Simulation summary

| crystal | symmetry | case | functional | remark | enthalpy difference with respect to the P42/mnm structure [meV/atom] |
|---|---|---|---|---|---|
| orthorhombic CS2 | Pbcn | at 2 GPa | rVV10 | - | -11.93 |
| tetragonal CSe2 | P4_2/mnm | at 3 GPa, started as P41212 | r²SCAN+rVV10 | doubtful: it includes the strain energy of another functional's geometry | -1.91 |